r2SCAN meta-GGA run on HgAgF6 (P-1) finished: cell length a = 5.559 Å, b-axis length = 5.633 Å, lattice constant c = 5.639 Å